Simulation summary

Compound & Space group & Theory & Remark & Energy of mixing ΔE_mix (reference states: HfTaS2Se2 and HfTaTe2Se2, both in space group P2/m) [meV per atom] \\
\hline
HfTaTeSSe2 & C2/m & LDA & doubtful: it includes the strain energy of another functional's geometry & 6.978 \\